First-principles data

| crystal | space group | system | method | remark | result |
|---|---|---|---|---|---|
| ordered Mg0.625Hg0.375 | P63/mcm, #193 | - | DFT-PBE | - | density of states N(E) averaged over approximately E_F ± 0.4 eV 0.322 states/eV per atom |
| CoRuSi | P-62m, #189 | Ni on the Si site (Ni_Si) (next to 3 Co, 6 Ru and 2 Si), 1 out of 9 | DFT-PBEsol | - | density of states N(E) averaged over approximately E_F ± 0.4 eV 1.125 states/eV per atom; spin polarisation near the Fermi level -25.22 %; net spin magnetic moment per cell 13.54 μB; largest atomic spin magnetic moment 1.328 μB |
| ordered Si0.5Sn0.5 | Ama2, #40 | neutral Sn vacancy (V_Sn) (next to 2 Si and 2 Sn), 48 atoms per supercell | DFT-PBE | - | density of states N(E) averaged over approximately E_F ± 0.4 eV 0.397 states/eV per atom |
| ordered Hf0.5Ti0.5Se2 | P-3m1, #164 | - | rev-vdW-DF2 | - | density of states N(E) averaged over approximately E_F ± 0.4 eV 0.279 states/eV per atom |
| W2Ta2Ge3Si5 | Pm, #6 | - | rSCAN | - | density of states N(E) averaged over approximately E_F ± 0.4 eV 0.242 states/eV per atom |
| manganese diboride | P6/mmm, #191 | neutral interstitial H (H_i), 24 atoms per supercell | DFT-PBE | - | density of states N(E) averaged over approximately E_F ± 0.4 eV 0.302 states/eV per atom; spin polarisation near the Fermi level 5.50 %; net spin magnetic moment per cell 0.161 μB; largest atomic spin magnetic moment 2.223 μB |
| WGeSi | I4mm, #107 | - | AM05 | - | density of states N(E) averaged over approximately E_F ± 0.4 eV 0.206 states/eV per atom |
| ordered Hf0.2Ti0.8N | Immm, #71 | - | r2SCAN+rVV10 | - | density of states N(E) averaged over approximately E_F ± 0.4 eV 0.393 states/eV per atom |
| Ga6N3P2As | P1, #1 | neutral Ga vacancy (V_Ga) (site 1 of 6), 24 atoms per supercell | PBEsol+D3(BJ) | - | density of states N(E) averaged over approximately E_F ± 0.4 eV 0.205 states/eV per atom |
| NbHfCN | P3m1, #156 | - | DFT-PBEsol | - | density of states N(E) averaged over approximately E_F ± 0.4 eV 0.198 states/eV per atom |
| WNbTe4 | P-6m2, #187 | P on the Te site (P_Te) (next to 3 W), 1 out of 16 | DFT-r2SCAN | doubtful: the average over energy may be far from the value at the Fermi level itself, and can even change the other way | density of states N(E) averaged over approximately E_F ± 0.4 eV 0.494 states/eV per atom |
| WNbS3Se | P3m1, #156 | - | PBE+rVV10L | doubtful | density of states N(E) averaged over approximately E_F ± 0.4 eV 0.391 states/eV per atom |
| NbTa2N3 | Amm2, #38 | C on the N site (C_N) (next to 4 Nb and 2 Ta), 1 out of 15 | DFT-PBEsol | doubtful | density of states N(E) averaged over approximately E_F ± 0.4 eV 0.172 states/eV per atom |
| calcium diazenide | I4/mmm, #139 | neutral interstitial H (H_i), 24 atoms per supercell | r2SCAN+D3(BJ) | - | density of states N(E) averaged over approximately E_F ± 0.4 eV 0.438 states/eV per atom |
| TiHfCN | P4mm | P substituting for N (next to 1 Hf and 5 Ti), 1 in 8 | DFT-r2SCAN | - | density of states N(E) averaged over approximately E_F ± 0.4 eV 0.246 states/eV per atom |
| rock-salt indium(III) phosphide | Fm-3m, #225 | neutral antisite In on the P sublattice (In_P), 32 atoms per supercell | DFT (LDA) | - | density of states N(E) averaged over approximately E_F ± 0.4 eV 0.395 states/eV per atom |